Q: What does RPBE//r2SCAN+rVV10 give for the removal of one surface atom as GeF(g) on Ge(100)-(2×1) passivated with one H per dimer atom, in which 6.3 H/nm² have been swapped for F (1.28 nm² supercell) (remark: not checked against measurements; an upper bound)?
A: The ΔE_rem (minimum over sites found, any ligands supplied by the surface) is 3.07 eV.

Q: What does RPBE//r2SCAN+rVV10 give for the removal of one surface atom as WO2Cl2(g) on initially bare monoclinic WO3(001), after replacing 0.9 O per nm² by 2 Cl each (1.08 nm² cell) (remark: not checked against measurements; an upper bound)?
A: The ΔE_rem (minimum over sites found, any ligands supplied by the surface) is 0.92 eV.